DFT-PBEsol predicts that AlB3N4 (space group P-4m2, no. 115) (uniaxially strained by -1.5% along [110]) has an energy relative to the unstrained cell of 2.434 meV/atom and a uniaxial stress, positive in tension of -6.795 GPa. r²SCAN+D3(BJ)-ATM predicts that double perovskite strontium aluminum niobate (uniaxially strained by +1.6% along [110]) has an energy relative to the unstrained cell of 2.752 meV/atom and a uniaxial stress, positive in tension of 4.666 GPa.